Calculated properties

a single Cu adatom at an A step (with a square microfacet), with Ta in every second site of its edge, of Cu(111) by RPBE (remark: the added element's arrangement is assumed) => energy at the lower step edge relative to the terrace -0.815 eV